| crystal | symmetry | case | theory | remark | result | measured |
|---|---|---|---|---|---|---|
| AtLaO | - | Se at the O position in a sheet, substitution level 1/8 | LAK | - | electron affinity (EA) 2.72 eV | - |
| hexagonal O₃W | #191 | - | SCAN+rVV10 | - | formation energy -2.25 eV atom⁻¹ | O3W (monoclinic, P21/c): formation enthalpy = -842.7 kJ/mol, or -2.184 eV/atom (298 K) |
| BaPt2As2 | I4/mmm | neutral Pt-on-As antisite (6-fold site), 30-atom cell, from the pure elements | HSE | doubtful: it includes the strain energy of another functional's geometry | E_f 1.09 eV | - |
| AcBi₂Li₃ | #164 | - | PET-MAD-S 1.6 (machine-learned potential) | - | bulk elastic modulus 31 GPa | - |
| C₇Hf₃Nb₃Ti | #8 | neutral missing Hf atom (site 1 of 3), 42 atoms per supercell, pure elements as reference | MACE-MPA-0 (machine-learned potential) | - | E_f 6.89 eV | - |
| BiMg₆Sn₅(001) slab | #71 | thickness t = 7.2 Å | r²SCAN | doubtful | work function Φ 4.02 eV | - |
| Au₄Mg₃Y₂(10-10) slab | #164 | thickness t = 16.4 Å | r²SCAN | doubtful: the cells may differ in a second way, such as a distortion that only some of them made, so their differences needn't come from the stated change | density of states within about 0.2 eV of the Fermi energy 0.504 states/eV per atom | - |
| FePS | #14 | - | GW (G0W0 from r2SCAN) | - | calculated max. energy gap near EF 0.928 eV; calculated HOMO-LUMO gap 0.928 eV | band gap = 0.25 eV (arsenopyrite type, ceramic, thermal gap, from data above 500 K, resistivity versus temperature) |